Task: estimate the r2SCAN meta-GGA result for non-crystalline Se-As (5 at.% As, balance Se) (remark: a learned potential made the glass).
Answer: low-frequency dielectric constant 7.95

Q: What does r2SCAN+D3 give for non-crystalline Se-Sb-Ge (18 at.% Sb and 17 at.% Ge, balance Se) (remark: a learned potential made the glass)?
A: The formation energy per atom is -0.186 eV per atom.